First-principles data

Q: What does r²SCAN+rVV10 give for magnesium mercury oxide (MgHgO$_2$) (R$\bar{3}$m)?
A: The density is 8.12 g/cm³ and the cohesive energy is 3.80 eV/atom.

Q: What does r²SCAN+U give for iron zirconium oxide (FeZrO$_4$) (I4/mcm)?
A: The density is 5.61 g/cm³ and the energy above competing phases is 147 meV/atom.

Task: estimate the r²SCAN+rVV10 result for silver cobalt indium telluride (AgCo$_2$InTe$_6$) (P1).
Answer: density 6.87 g/cm³, energy above competing phases 70 meV/atom, cohesive energy 3.26 eV/atom and states at Fermi level 0.18 per eV per atom

Task: estimate the DFT-HSE06 result for Ra4AcThMo2O12 (P2/m).
Answer: density 8.74 g/cm³ and energy above competing phases 26 meV/atom